{"compound": "Ba8La15CrO32", "space_group": "R-3m", "method": "HSE06", "crystallographic density Dx [g/cm3]": 5.58, "energy relative to competing phases [meV/atom]": 35}
{"compound": "ThMo2Ge2C", "space_group": "P4/mmm", "method": "r²SCAN+rVV10", "bulk modulus B0 [GPa]": 193}
{"compound": "Ba3ThRu2O9", "space_group": "C2/c", "method": "r2SCAN", "G-modulus [GPa]": 42, "modulus of elasticity [GPa]": 113}
{"compound": "rubidium tetraperoxoniobate", "space_group": "I-42m", "method": "r²SCAN+rVV10", "average volume per atom [Å³ per atom]": 16.2}
{"compound": "Nb14Al28C35N", "space_group": "R3", "system": "spin polarization neglected", "method": "r2SCAN", "ΔHf [eV per atom]": -0.32}
{"compound": "CuNi3O4", "space_group": "Cmmm", "method": "r²SCAN+U+rVV10", "G-modulus [GPa]": 92, "modulus of elasticity [GPa]": 240}
{"compound": "Ag4Ga3Ru(SO4)8", "space_group": "C2/m", "method": "r²SCANh", "remark": "the magnetic order is undecided", "magnetization M [μB/atom]": 0.02}
{"compound": "Mg6Ir", "space_group": "Cmcm", "method": "PBEsol", "crystallographic density Dx [g/cm3]": 3.99, "energy relative to competing phases [meV/atom]": 34, "Fermi-level density of states [per eV per atom]": 0.47}
{"compound": "Pd7Te", "space_group": "Fm-3m", "method": "r2SCAN", "average volume per atom [Å³ per atom]": 15.7}
{"compound": "Heusler Ni2MnSn", "space_group": "Fm-3m", "method": "r2SCAN", "largest site-resolved magnetic moment [μB]": 3.84, "saturation magnetisation μ_0M_s [T]": 0.95, "spin polarization ratio at the Fermi energy (absolute value) [%]": 22, "energy of the lowest non-ferromagnetic order relative to the ferromagnetic state [meV per magnetic atom]": 83, "observed": "saturation magnetisation 0.754 T (full Heusler, approximate value)"}
{"compound": "Hf2Ti3Ga4", "space_group": "P2_1/c", "method": "r2SCAN", "magnetization M [μB/atom]": 0.00}
{"compound": "HfRhGe", "space_group": "Pnma", "system": "(1 0 1) facet", "method": "r2SCAN", "work function [eV]": 3.95}
{"compound": "Ca2Rh12Sb7", "space_group": "P-6", "system": "neutral vacancy on the Sb sublattice", "method": "r2SCAN", "change in total cell magnetization due to one vacancy [μB]": 0.00}
{"compound": "Cu2TiGa", "space_group": "Fm-3m", "system": "(1 1 0) facet, slab: large", "method": "RPBE", "chlorine adsorption energy calculated with the RPBE functional [eV]": -1.83, "energy of adsorption of OH (GGA-RPBE) [eV]": -1.21, "RPBE ΔΔE_ads (Cl − OH) [eV]": -0.622}
{"compound": "Hf2GaGe", "space_group": "P2_1/m", "system": "neutral vacancy on the Hf sublattice", "method": "r2SCAN", "change in total cell magnetization due to one vacancy [μB]": 0.00}
{"compound": "NiGeSb", "space_group": "Pbca", "method": "r²SCAN+rVV10", "average volume per atom [Å³ per atom]": 17.7}